First-principles data

When AgCdF3 (Pnma) is calculated with r2SCAN+rVV10, the net magnetic moment μ is 0.0 μ_B/atom.
We ran DFT-PBEsol on SnTaS2 (P6_3/mmc) and found that its net magnetic moment μ is 0.0 μ_B/atom.
We ran DFT-r2SCAN on indium orthovanadate (Cmcm) and found that its net magnetic moment μ is 0.0 μ_B/atom.
We ran r2SCAN+U on Li2NiMnTi2O8 (C2/m) and found that its net magnetic moment μ is 0.0 μ_B/atom.
When Lu3Al (P6_3/mmc) is calculated with DFT-r2SCAN (remark: the magnetic order is undecided), the net magnetic moment μ is 0.1 μ_B/atom.
When Zr2GeTe (R3m) is calculated with r2SCAN+rVV10, the net magnetic moment μ is 0.0 μ_B/atom.
We ran DFT-r2SCAN on Th5GeSe4 (Immm) and found that its net magnetic moment μ is 0.0 μ_B/atom.
We ran DFT-HSE06 on Cu2SiS3 (Cmc2_1) and found that its net magnetic moment μ is 0.0 μ_B/atom.